crystal; symmetry; functional; result; experimental value
orthorhombic zirconium aluminum nitride (Zr₃AlN); Cmcm, no. 63; phonons alone in r²SCAN, at 300 K; "electron mean free path λ at 300 K (r2SCAN, with any SOC correction) 5.1 nm; ρ_ph(300 K) 31.80 uOhm cm"; -
Y4BS3; Cmmm; phonons alone in r²SCAN, at 300 K; "electron mean free path λ at 300 K (r2SCAN, with any SOC correction) 11.1 nm; resistivity due to phonon scattering at 300 K, calculated with the r2SCAN functional and any correction for spin-orbit interaction 23.52 uOhm cm"; -
La3Cu4Ga4; Immm; phonons alone in r²SCAN, at 300 K; "electron mean free path λ at 300 K (r2SCAN, with any SOC correction) 2.0 nm; resistivity due to phonon scattering at 300 K, calculated with the r2SCAN functional and any correction for spin-orbit interaction 82.27 uOhm cm"; -
orthorhombic V₃GeC; Cmcm, no. 63; phonons alone in r²SCAN, at 300 K; "electron mean free path λ at 300 K (r2SCAN, with any SOC correction) 3.1 nm; ρ_ph(300 K) 51.55 uOhm cm"; -
FeB-type zirconium monogermanide; -; phonons alone in r²SCAN, at 300 K; "electron mean free path λ at 300 K (r2SCAN, with any SOC correction) 17.0 nm; ρ_ph(300 K) 27.09 uOhm cm"; resistivity 61.8 μΩ cm (298 K)
hexagonal Sc₂SbTe; P6₃/mmc, no. 194; the Boltzmann equation for a metal (on r²SCAN's electron-phonon coupling, with PBEsol's spin-orbit correction); "electron mean free path λ at 300 K (r2SCAN, with any SOC correction) 6.1 nm; ρ_ph(300 K) 34.37 uOhm cm; 300 K resistivity of 8-nm-wide square nanowires from r2SCAN, corrected for spin-orbit interaction where applicable 41.6 uOhm cm; electron transport relaxation time τ_tr at 300 K (Drude model, r2SCAN, incl. any SOC correction) 14.1 fs; ratio of worst-direction to best-direction resistivity in r2SCAN, after any SOC correction 2.73; electrical resistivity due to phonon scattering at 300 K in the direction of highest conductivity (r²SCAN plus any spin-orbit coupling correction) 27.11 uOhm cm"; -
monoclinic barium copper antimonide (Ba₃Cu₄Sb₄); C2/m, no. 12; the Boltzmann equation for a metal (on r²SCAN's electron-phonon coupling, with PBEsol's spin-orbit correction); "electron mean free path λ at 300 K (r2SCAN, with any SOC correction) 8.1 nm; ρ_ph(300 K) 104.29 uOhm cm; 300 K resistivity of 8-nm-wide square nanowires from r2SCAN, corrected for spin-orbit interaction where applicable 98.0 uOhm cm; electron transport relaxation time τ_tr at 300 K (Drude model, r2SCAN, incl. any SOC correction) 18.2 fs; ratio of worst-direction to best-direction resistivity in r2SCAN, after any SOC correction 15.68; electrical resistivity due to phonon scattering at 300 K in the direction of highest conductivity (r²SCAN plus any spin-orbit coupling correction) 60.40 uOhm cm"; -
epsilon-titanium monoxide; -; phonons alone in r²SCAN, at 300 K; "electron mean free path λ at 300 K (r2SCAN, with any SOC correction) 24.2 nm; resistivity due to phonon scattering at 300 K, calculated with the r2SCAN functional and any correction for spin-orbit interaction 24.90 uOhm cm"; -
SrBi3; Pm-3m; the Boltzmann equation for a metal (on r²SCAN's electron-phonon coupling, with PBEsol's spin-orbit correction); "electron mean free path λ at 300 K (r2SCAN, with any SOC correction) 2.0 nm; resistivity due to phonon scattering at 300 K, calculated with the r2SCAN functional and any correction for spin-orbit interaction 91.26 uOhm cm; 300 K resistivity of 8-nm-wide square nanowires from r2SCAN, corrected for spin-orbit interaction where applicable 102.6 uOhm cm; electron transport relaxation time τ_tr at 300 K (Drude model, r2SCAN, incl. any SOC correction) 2.0 fs; ratio of worst-direction to best-direction resistivity in r2SCAN, after any SOC correction 1.00; electrical resistivity due to phonon scattering at 300 K in the direction of highest conductivity (r²SCAN plus any spin-orbit coupling correction) 91.26 uOhm cm"; -
tetragonal zirconium copper silicide (ZrCu₂Si₂); I4/mmm, no. 139; phonons alone in r²SCAN, at 300 K; "electron mean free path λ at 300 K (r2SCAN, with any SOC correction) 14.7 nm; ρ_ph(300 K) 26.03 uOhm cm"; -
Ti2InC; P63/mmc; phonons alone in r²SCAN, at 300 K; "electron mean free path λ at 300 K (r2SCAN, with any SOC correction) 18.3 nm; resistivity due to phonon scattering at 300 K, calculated with the r2SCAN functional and any correction for spin-orbit interaction 11.87 uOhm cm"; -
CaTaN2; R-3m; the Boltzmann equation for a metal (on r²SCAN's electron-phonon coupling, with PBEsol's spin-orbit correction); "electron mean free path λ at 300 K (r2SCAN, with any SOC correction) 1.8 nm; ρ_ph(300 K) 65.46 uOhm cm; 300 K resistivity of 8-nm-wide square nanowires from r2SCAN, corrected for spin-orbit interaction where applicable 65.4 uOhm cm; electron transport relaxation time τ_tr at 300 K (Drude model, r2SCAN, incl. any SOC correction) 2.6 fs; ratio of worst-direction to best-direction resistivity in r2SCAN, after any SOC correction 1.84; electrical resistivity due to phonon scattering at 300 K in the direction of highest conductivity (r²SCAN plus any spin-orbit coupling correction) 55.52 uOhm cm"; -
rhombohedral titanium vanadium carbide (TiVC₂); R3̄m, no. 166; phonons alone in r²SCAN, at 300 K; "electron mean free path λ at 300 K (r2SCAN, with any SOC correction) 4.1 nm; ρ_ph(300 K) 27.19 uOhm cm"; -
In2Ti5N3; R-3m; phonons alone in r²SCAN, at 300 K; "electron mean free path λ at 300 K (r2SCAN, with any SOC correction) 3.7 nm; ρ_ph(300 K) 59.30 uOhm cm"; -
Ti6C2N; P42/mnm; phonons alone in r²SCAN, at 300 K; "electron mean free path λ at 300 K (r2SCAN, with any SOC correction) 4.8 nm; ρ_ph(300 K) 27.58 uOhm cm"; -
delta′-dititanium nitride; I4₁/amd, no. 141; phonons alone in r²SCAN, at 300 K; "electron mean free path λ at 300 K (r2SCAN, with any SOC correction) 5.2 nm; resistivity due to phonon scattering at 300 K, calculated with the r2SCAN functional and any correction for spin-orbit interaction 38.29 uOhm cm"; -
Hf3ZnO; Cmcm; the Boltzmann equation for a metal (on r²SCAN's electron-phonon coupling, with PBEsol's spin-orbit correction); "electron mean free path λ at 300 K (r2SCAN, with any SOC correction) 3.4 nm; resistivity due to phonon scattering at 300 K, calculated with the r2SCAN functional and any correction for spin-orbit interaction 47.96 uOhm cm; 300 K resistivity of 8-nm-wide square nanowires from r2SCAN, corrected for spin-orbit interaction where applicable 30.1 uOhm cm; electron transport relaxation time τ_tr at 300 K (Drude model, r2SCAN, incl. any SOC correction) 7.3 fs; maximum-to-minimum directional resistivity ratio 5.21; lowest principal resistivity ρ_min at 300 K (phonon scattering only) 24.67 uOhm cm"; -
CaPtP; P-6m2; the Boltzmann equation for a metal (on r²SCAN's electron-phonon coupling, with PBEsol's spin-orbit correction); "electron mean free path λ at 300 K (r2SCAN, with any SOC correction) 5.6 nm; resistivity due to phonon scattering at 300 K, calculated with the r2SCAN functional and any correction for spin-orbit interaction 23.88 uOhm cm; 300 K resistivity of 8-nm-wide square nanowires from r2SCAN, corrected for spin-orbit interaction where applicable 24.6 uOhm cm; electron transport relaxation time τ_tr at 300 K (Drude model, r2SCAN, incl. any SOC correction) 6.8 fs; maximum-to-minimum directional resistivity ratio 8.25; lowest principal resistivity ρ_min at 300 K (phonon scattering only) 16.88 uOhm cm"; -
orthorhombic Zr₃GeSi; Cmmm, no. 65; phonons alone in r²SCAN, at 300 K; "electron mean free path λ at 300 K (r2SCAN, with any SOC correction) 4.3 nm; resistivity due to phonon scattering at 300 K, calculated with the r2SCAN functional and any correction for spin-orbit interaction 38.81 uOhm cm"; -
monoclinic scandium titanium nitride (Sc₂Ti₂N₃); C2/m, no. 12; phonons alone in r²SCAN, at 300 K; "electron mean free path λ at 300 K (r2SCAN, with any SOC correction) 5.7 nm; resistivity due to phonon scattering at 300 K, calculated with the r2SCAN functional and any correction for spin-orbit interaction 44.54 uOhm cm"; -
cubic aluminum titanium nitride (AlTi₃N₄); Pm3̄m, no. 221; phonons alone in r²SCAN, at 300 K; "electron mean free path λ at 300 K (r2SCAN, with any SOC correction) 3.9 nm; ρ_ph(300 K) 21.24 uOhm cm"; -
Ti3SiC2; P63/mmc; phonons alone in r²SCAN, at 300 K; "electron mean free path λ at 300 K (r2SCAN, with any SOC correction) 9.0 nm; resistivity due to phonon scattering at 300 K, calculated with the r2SCAN functional and any correction for spin-orbit interaction 18.80 uOhm cm"; -
tetragonal Sr₄Zn intermetallic; I4/mmm, no. 139; phonons alone in r²SCAN, at 300 K; "electron mean free path λ at 300 K (r2SCAN, with any SOC correction) 11.5 nm; resistivity due to phonon scattering at 300 K, calculated with the r2SCAN functional and any correction for spin-orbit interaction 27.50 uOhm cm"; -
orthorhombic titanium gallium nitride (Ti₃GaN); Cmcm, no. 63; phonons alone in r²SCAN, at 300 K; "electron mean free path λ at 300 K (r2SCAN, with any SOC correction) 4.6 nm; resistivity due to phonon scattering at 300 K, calculated with the r2SCAN functional and any correction for spin-orbit interaction 30.15 uOhm cm"; -
Th3Pt; Cmcm; the Boltzmann equation for a metal (on r²SCAN's electron-phonon coupling, with PBEsol's spin-orbit correction); "electron mean free path λ at 300 K (r2SCAN, with any SOC correction) 3.2 nm; ρ_ph(300 K) 57.63 uOhm cm; 300 K resistivity of 8-nm-wide square nanowires from r2SCAN, corrected for spin-orbit interaction where applicable 54.5 uOhm cm; electron transport relaxation time τ_tr at 300 K (Drude model, r2SCAN, incl. any SOC correction) 8.1 fs; ratio of worst-direction to best-direction resistivity in r2SCAN, after any SOC correction 1.79; electrical resistivity due to phonon scattering at 300 K in the direction of highest conductivity (r²SCAN plus any spin-orbit coupling correction) 42.88 uOhm cm"; -
orthorhombic yttrium platinum oxide (Y₃PtO); Cmcm, no. 63; the Boltzmann equation for a metal (on r²SCAN's electron-phonon coupling, with PBEsol's spin-orbit correction); "electron mean free path λ at 300 K (r2SCAN, with any SOC correction) 2.5 nm; ρ_ph(300 K) 118.65 uOhm cm; 300 K resistivity of 8-nm-wide square nanowires from r2SCAN, corrected for spin-orbit interaction where applicable 81.1 uOhm cm; electron transport relaxation time τ_tr at 300 K (Drude model, r2SCAN, incl. any SOC correction) 7.6 fs; ratio of worst-direction to best-direction resistivity in r2SCAN, after any SOC correction 4.93; electrical resistivity due to phonon scattering at 300 K in the direction of highest conductivity (r²SCAN plus any spin-orbit coupling correction) 70.66 uOhm cm"; -
Ti3CBi; Cmcm; the Boltzmann equation for a metal (on r²SCAN's electron-phonon coupling, with PBEsol's spin-orbit correction); "electron mean free path λ at 300 K (r2SCAN, with any SOC correction) 3.6 nm; resistivity due to phonon scattering at 300 K, calculated with the r2SCAN functional and any correction for spin-orbit interaction 55.30 uOhm cm; 300 K resistivity of 8-nm-wide square nanowires from r2SCAN, corrected for spin-orbit interaction where applicable 38.0 uOhm cm; electron momentum relaxation time at 300 K (Drude model) 10.61 fs; ratio of worst-direction to best-direction resistivity in r2SCAN, after any SOC correction 5.19; electrical resistivity due to phonon scattering at 300 K in the direction of highest conductivity (r²SCAN plus any spin-orbit coupling correction) 31.17 uOhm cm"; -
Sc5SeS5; C2/m; phonons alone in r²SCAN, at 300 K; "electron mean free path λ at 300 K (r2SCAN, with any SOC correction) 5.9 nm; resistivity due to phonon scattering at 300 K, calculated with the r2SCAN functional and any correction for spin-orbit interaction 32.14 uOhm cm"; -
monoclinic BiTeSe₄; P2/m, no. 10; the Boltzmann equation for a metal (on r²SCAN's electron-phonon coupling, with PBEsol's spin-orbit correction); "electron mean free path λ at 300 K (r2SCAN, with any SOC correction) 2.5 nm; resistivity due to phonon scattering at 300 K, calculated with the r2SCAN functional and any correction for spin-orbit interaction 133.41 uOhm cm; 300 K resistivity of 8-nm-wide square nanowires from r2SCAN, corrected for spin-orbit interaction where applicable 156.2 uOhm cm; electron transport relaxation time τ_tr at 300 K (Drude model, r2SCAN, incl. any SOC correction) 5.7 fs; maximum-to-minimum directional resistivity ratio 1.17; lowest principal resistivity ρ_min at 300 K (phonon scattering only) 122.21 uOhm cm"; -
PtTe; R-3m; the Boltzmann equation for a metal (on r²SCAN's electron-phonon coupling, with PBEsol's spin-orbit correction); "electron mean free path λ at 300 K (r2SCAN, with any SOC correction) 8.8 nm; resistivity due to phonon scattering at 300 K, calculated with the r2SCAN functional and any correction for spin-orbit interaction 15.39 uOhm cm; 300 K resistivity of 8-nm-wide square nanowires from r2SCAN, corrected for spin-orbit interaction where applicable 24.9 uOhm cm; electron transport relaxation time τ_tr at 300 K (Drude model, r2SCAN, incl. any SOC correction) 10.8 fs; maximum-to-minimum directional resistivity ratio 2.41; lowest principal resistivity ρ_min at 300 K (phonon scattering only) 12.39 uOhm cm"; -
hexagonal zirconium aluminum nitride (Zr₂AlN); P6₃/mmc, no. 194; phonons alone in r²SCAN, at 300 K; "electron mean free path λ at 300 K (r2SCAN, with any SOC correction) 7.0 nm; resistivity due to phonon scattering at 300 K, calculated with the r2SCAN functional and any correction for spin-orbit interaction 24.60 uOhm cm"; -
rock-salt ScS; Fm-3m; phonons alone in r²SCAN, at 300 K; "electron mean free path λ at 300 K (r2SCAN, with any SOC correction) 2.8 nm; resistivity due to phonon scattering at 300 K, calculated with the r2SCAN functional and any correction for spin-orbit interaction 31.76 uOhm cm"; -